First-principles data

formula & space group & case & functional & remark & result \\
\hline
BiPtSb & P2$_1$3 & neutral Bi-on-Pt antisite, 24-atom cell & r2SCAN+D3(BJ)-ATM+SOC & - & density of states within about 0.4 eV of the Fermi level 0.368 states/eV per atom \\
Sn$_7$NbIr$_4$ & Immm & close pair & revTPSS & - & density of states within about 0.4 eV of the Fermi level 0.374 states/eV per atom \\
Ag$_5$MgCa$_4$ & P4/mmm & Sc dopant on a Ca site (8-fold site), 1 in 16 & PBEsol & - & density of states within about 0.4 eV of the Fermi level 0.581 states/eV per atom \\
Ni$_3$Cu$_2$Ge$_2$ & R-3m & neutral C interstitial defect, 28-atom cell & LDA & - & density of states within about 0.4 eV of the Fermi level 0.438 states/eV per atom \\
ScCoSn4 & Fmmm & neutral H interstitial, 24-atom cell & vdW-DF2 & - & density of states within about 0.4 eV of the Fermi level 0.535 states/eV per atom \\
La3Pt2Zn4 & C2/m & Ni substituting for Pt, 1 in 6 & HSE06 & - & density of states within about 0.4 eV of the Fermi level 0.614 states/eV per atom \\
Ta3MoAs4P4 & Cm & - & HSE06 & - & density of states within about 0.4 eV of the Fermi level 0.213 states/eV per atom \\
ordered Mg$_{0.2}$Zn$_{0.8}$ & C2/m & - & r²SCAN & doubtful & density of states within about 0.4 eV of the Fermi level 0.287 states/eV per atom \\
FeSi2 & P4/mmm & Nb substituting for Si, 1 in 16 & LDA & - & density of states within about 0.4 eV of the Fermi level 0.494 states/eV per atom \\
Zr$_4$Sc & C2/m & neutral interstitial Zr, 30-atom cell & r²SCAN & - & density of states within about 0.4 eV of the Fermi level 1.243 states/eV per atom \\
CoPdAu2In & P3m1 & neutral In-on-Au antisite (11-fold site), 30-atom cell & HSE03 & - & density of states within about 0.4 eV of the Fermi level 0.389 states/eV per atom; spin polarisation near the Fermi level -1.03 %; net spin moment of the cell 0.141 μB; largest spin moment on one atom 2.166 μB \\
Al$_4$CoRh$_2$ & P4/mmm & neutral Ar interstitial defect, 28-atom cell & AM05 & - & density of states within about 0.4 eV of the Fermi level 0.385 states/eV per atom \\
Sn$_3$Au$_2$Pt & R-3c & Ge dopant on a Sn site, 1 in 12 & r²SCAN & - & density of states within about 0.4 eV of the Fermi level 0.346 states/eV per atom \\
Al$_7$Rh$_8$Sb & Fd-3m & far pair & HSE06 & - & density of states within about 0.4 eV of the Fermi level 0.444 states/eV per atom \\
Hg2CuTi-type CoMn$_2$Ge & - & - & MS-PBEl & doubtful & density of states within about 0.4 eV of the Fermi level 0.481 states/eV per atom; spin polarisation near the Fermi level 84.33 %; largest spin moment on one atom 3.132 μB \\
ZnAg$_4$La & F-43m & - & LDA & - & density of states within about 0.4 eV of the Fermi level 0.446 states/eV per atom \\
TaNb2WSe8 & Imm2 & - & vdW-DF & doubtful: the cell's symmetry or starting geometry may have kept it from a lower structure & density of states within about 0.4 eV of the Fermi level 0.609 states/eV per atom \\
CuIrO$_4$ & I4$_1$md & - & HSE06 & - & density of states within about 0.4 eV of the Fermi level 0.247 states/eV per atom \\
AgAuSr & Pnma & - & r2SCAN+SOC & - & density of states within about 0.4 eV of the Fermi level 0.325 states/eV per atom \\
RuCo2NiAl4 & C2 & Ir substituting for Ru, 1 in 4 & r²SCAN & doubtful: the cells may be in different spin or electronic states, so their differences needn't come from the stated change & density of states within about 0.4 eV of the Fermi level 0.291 states/eV per atom; spin polarisation near the Fermi level 25.93 %; net spin moment of the cell 3.307 μB \\
Ta$_4$N$_5$ & I4/m & P dopant on a N site (4-fold site), 1 in 20 & PBEsol & - & density of states within about 0.4 eV of the Fermi level 0.239 states/eV per atom \\
Al$_3$ZnAg$_4$Sr$_2$ & P-4m2 & Ge dopant on an Al site (4-fold site), 1 in 12 & r2SCAN+D3(BJ)-ATM+SOC & - & density of states within about 0.4 eV of the Fermi level 0.481 states/eV per atom \\
Au$_2$YSi$_2$ & I4/mmm & neutral vacancy on the Y sublattice, 25-atom cell & PBEsol & - & density of states within about 0.4 eV of the Fermi level 0.281 states/eV per atom \\
ordered PtSe$_{1.6}$Te$_{0.4}$ & P3m1 & P dopant on a Se site (site 2 of 8), 1 in 32 & rVV10 & - & density of states within about 0.4 eV of the Fermi level 0.341 states/eV per atom \\